DFT results

SrEuCu2Se2F2 (P4mm, no. 99) by r2SCAN → net magnetization 0.9 μ_B/atom